Calculated properties

crystal, space group, case, method, result, experimental value
PbSnS₃, "C2/m, no. 12", -, HSEsol, calculated smallest direct gap 1.248 eV; hole mass (harmonic mean over directions) 0.573 m_e, "PbSnS3 (orthorhombic, Pnma): band gap = 1.05 eV"
La2Ga2AlAs5, I-4m2, on the lattice of In2Ga2AlAs5, HSE, calculated smallest direct gap 0.726 eV, -